rhombohedral Pt$_6$Ga$_8$Ge (R$\bar{3}$) by PBEsol (remark: without LO-TO splitting) => ω$_{max}$(Γ) 231 1/cm
Ir2Co3Ag (P3m1), (11-20) surface, 6.6 Å film by HSE06 => workfunction 4.40 eV
tetragonal Ni$_8$In (I4/mmm) by r2SCAN => volume per atom 11.5 A^3/atom
VPd$_3$, (111)-oriented slab, t ≈ 11 Å, outermost Pd atoms replaced with Zn by PBEsol => DOS within ~0.2 eV of E$_F$ 1.161 states/eV per atom, spin polarization near the Fermi level 65.02 %, maximum site-projected spin moment 2.280 μB
tetra-auricupride (AuCu), manganese dopant on a copper site (MnCu), substituted fraction x = 1/16 by r2SCAN+rVV10 (remark: doubtful) => ΔE$_{sub}$ -0.49 eV
trigonal ZrWMo$_2$S$_8$ (P3m1), bismuth dopant on a zirconium site (BiZr), substituted fraction x = 1/4 by HSE06 => DOS within ~0.4 eV of E$_F$ 0.101 states/eV per atom
RuCrO4 (010) (Cmmm), 9.6 Å thick layer by PBEsol (remark: doubtful) => net spin moment 0.39 Bohr magnetons per atom
monoclinic WAlO$_4$ (C2/m), palladium dopant on an aluminum site (PdAl), substituted fraction x = 1/8 by PBEsol => computed maximum gap around the Fermi energy 0.440 eV, computed energy separation between the highest filled and lowest empty states 0.000 eV
monoclinic BaCoS$_2$O$_8$ (C2/m), neutral oxygen monovacancy (VO) (site 3 of 3), 36-atom cell, μ$_i$ = μ$_i$(pure element) by vdW-DF2 (remark: doubtful: it includes the strain energy of another functional's geometry) => E$_f$ 2.51 eV
trigonal Ba$_6$Pd$_2$Zn (P$\bar{3}$1m) by MACE-MPA-0 (machine-learned potential) => volume per atom 48.6 A^3/atom
InAl3P3As (Cm), (010) surface, 6.0 Å film by r2SCAN => valence band maximum below the vacuum level 5.65 eV
orthorhombic Ta$_5$Ru$_6$Ni (Immm), neutral nickel antisite on the ruthenium site (NiRu) (next to 1 Ni, 5 Ru and 7 Ta), 24-site supercell by PBEsol => DOS within ~0.4 eV of E$_F$ 0.682 states/eV per atom
tetragonal In$_3$Sn (I4/mmm) by HSE06 (remark: doubtful: it includes the strain energy of another functional's geometry) => E$_f$ 0.04 eV per atom
monoclinic NiAu$_2$Sn$_4$ (C2/m) by GAM (remark: doubtful: it includes the strain energy of another functional's geometry) => E$_f$ 0.05 eV per atom
tetragonal V$_2$WSi$_2$(100) slab (P4/mbm), film thickness 16.1 Å by PET-OMAD-S (machine-learned potential) => surface energy per unit area 2.60 J m-2
AgCdInSe3 (Cm), (010) surface, 6.4 Å film by HSE06 => electron affinity 4.05 eV
Ir3PtGe4 (Pm), neutral Ge interstitial, 32-atom cell by vdW-DF-C09 => DOS within ~0.4 eV of E$_F$ 0.210 states/eV per atom
orthorhombic Cr$_4$N(110) slab (Fdd2), film thickness 9.4 Å by r2SCAN => workfunction 3.86 eV
Ti2MoNi (P4/mmm), (110) surface, 4.4 Å film by PBEsol => DOS within ~0.2 eV of E$_F$ 1.253 states/eV per atom
monoclinic Ga$_5$Al$_3$As$_2$Sb$_6$ (Pm), neutral aluminum monovacancy (VAl) (next to 4 Sb), 32-site supercell by r2SCAN (remark: doubtful: the k-mesh, or the interpolation on it, may be too coarse) => average nearest-neighbor outward relaxation at the defect site -0.246 Å, largest displacement magnitude among host-lattice atoms 0.274 Å
Sc2FeZnB (C2/m) by PBEsol => volume per atom 15.6 A^3/atom
orthorhombic Mg$_4$SSe$_3$ (Pmn2$_1$), tellurium dopant on a sulfur site (TeS), substituted fraction x = 1/8 by PBEsol => computed maximum gap around the Fermi energy 2.523 eV, computed energy separation between the highest filled and lowest empty states 2.523 eV
monoclinic Sc$_8$Se$_3$S$_4$ (C2/m), nitrogen dopant on a sulfur site (NS) (site 3 of 3), substituted fraction x = 1/8 by PET-OMAD-S (machine-learned potential) => ΔE$_{sub}$ 0.79 eV
monoclinic VHf$_2$SeS$_5$ (Cm) by HSE06 => computed band gap 0.79 eV